DFT results

PET-OMat-S (machine-learned potential) run on YZn4Al8 [I4/mmm] finished: shear modulus (Hill average) = 14.72 GPa, Young's modulus (Hill average) = 41.37 GPa, elastic constant C11 = 87.90 GPa, elastic constant C12 = 63.70 GPa, elastic constant C13 = 63.41 GPa, elastic constant C33 = 102.3 GPa